1. metallic silver (Ag) [Fm$\bar{3}$m, cubic], In$_\text{Ag}$, on 1 of 27 sublattice sites: rVV10 (remark: doubtful) density of states within about 0.4 eV of the Fermi level 0.316 states/eV per atom
2. Ti3Mo3Al2 [R32]: SevenNet-0 (machine-learned potential) bulk modulus 173 GPa
3. Cs2BrClF12 [R-3]: SevenNet-0 (machine-learned potential) shear modulus (Hill average) 5.90 GPa, Young's modulus (Hill average) 15.17 GPa, elastic constant C11 22.00 GPa, elastic constant C12 7.39 GPa, elastic constant C13 4.62 GPa, elastic constant C33 28.92 GPa
4. zincblende Si$_{0.5}$Ge$_{0.5}$, S$_\text{Ge}$, on 1 of 27 sublattice sites: DFT (LDA) calculated gap between filled and empty levels 0.000 eV
5. Pd$_{8}$Ga$_{2}$Ge [Immm, orthorhombic], (001)-oriented surface, t$_{film}$ = 11.4 Å: HSEsol calculated band gap 0.00 eV
6. Al2Se2S3 [C2/m]: HSE06+D3(BJ) volume 21.2 Å³/atom
7. chalcopyrite silver selenogallate [I$\bar{4}$2d, tetragonal], Cu$_\text{Ga}$, on 1 of 8 sublattice sites: PBEsol+D3(BJ) (remark: doubtful) net spin moment of the cell 0.002 μB, largest spin moment on one atom 0.000 μB
8. TiCuAl [P$\bar{6}$m2, hexagonal]: DFT-PBEsol density of states within about 0.4 eV of the Fermi level 0.775 states/eV per atom
9. Ca$_{2}$Pd$_{3}$Zn [R$\bar{3}$m, rhombohedral], v$_\text{Zn}^{×}$, calculated in a cell of 24 atoms: DFT (LDA) density of states within about 0.4 eV of the Fermi level 0.377 states/eV per atom
10. silver vanadium trioxide (AgVO$_{3}$) [P1, triclinic], Zn$_\text{Ag}$ (site 2 of 4), on 1 of 8 sublattice sites: hybrid DFT (HSE06) (remark: doubtful) calculated widest gap near the Fermi level 1.889 eV
11. Nb$_{2}$CuC MAX phase, W$_\text{Nb}$, on 1 of 16 sublattice sites: DFT (r2SCAN) lattice constant a 3.128 Å, lattice constant c 13.10 Å, mean distance from the doped site to its 3 nearest neighbours 2.083 Å, change in volume per atom -0.592 %
12. TiPtS$_{3}$Se [Cm, monoclinic]: PBEsol+DMFT calculated band gap 0.80 eV
13. SnTe3 [P4/mmm], Bi substituting for Sn, 1 in 8: SOGGA11 (remark: doubtful: it includes the strain energy of another functional's geometry) substitution energy 0.37 eV
14. Ag$_{5}$Al$_{3}$, (100)-oriented slab, thickness ≈ 9 Å, indexed as {103} in the underlying tetragonal cell, Au substituted for the outermost Ag: DFT-PBEsol work function 4.59 eV
15. MnGaB [Cmmm]: DFT-PBEsol elastic Debye temperature 603.2 K
16. Cu$_{3}$AsS$_{4}$ [I$\bar{4}$2m, tetragonal], Au$_\text{As}$, on 1 of 4 sublattice sites: PET-OMat-S (machine-learned potential) substitution energy 1.11 eV
17. Ag2Cu3Al2 [P3m1], In substituting for Al (site 3 of 4), 6.25% In: hybrid DFT (HSE06) density of states within about 0.4 eV of the Fermi level 0.202 states/eV per atom
18. La2Cu2GeSn [P-6m2], As substituting for Ge, 1 in 4: hybrid DFT (HSE06) density of states within about 0.4 eV of the Fermi level 0.401 states/eV per atom
19. ZnVO$_{3}$ [Pnma, orthorhombic]: AM05 magnetic moment 0.20 μB/atom
20. ZrV$_{2}$B$_{2}$ [I4/mmm, tetragonal], Nb$_\text{V}$, on 1 of 10 sublattice sites: DFT-PBEsol density of states within about 0.4 eV of the Fermi level 0.507 states/eV per atom
21. Hf$_{3}$AlC$_{2}$ MAX phase, v$_\text{Al}^{×}$, calculated in a cell of 36 atoms: TASK density of states within about 0.4 eV of the Fermi level 0.271 states/eV per atom
22. Ga7Al7O12F2 [P-1], middle pair: hybrid DFT (HSE06) (remark: doubtful: it includes the strain energy of another functional's geometry) interaction energy of the pair (negative for attraction) -0.261 eV
23. ScHfAg, (001)-oriented slab, ~12 Å thick ({001} of the parent tetragonal lattice): optB86b-vdW work function 3.92 eV
24. NiAs-type TiSe [P63/mmc], (11-20) surface, 10.1 Å film: r²SCAN+SOC density of states within about 0.2 eV of the Fermi level 0.692 states/eV per atom